Calculations on Ba4Cu3ReO12 (R-3m) with PBEsol yield a density of 7.10 g/cm³. With r²SCAN+rVV10, we obtain for B2 NaF a formation energy of -2.85 eV/atom. Experimentally, NaF (villiaumite, Fm-3m) has a formation enthalpy of -576.6 kJ/mol. With r2SCAN, we obtain for CaCoRu2Si2 (Cmmm) a density of 6.46 g/cm³, an energy above competing phases of 177 meV/atom, a cohesive energy of 5.27 eV/atom and a states at Fermi level of 0.56 per eV per atom. With r2SCAN, we obtain for MnNi2As (Fm-3m) a net magnetic moment of 1.10 μB/atom.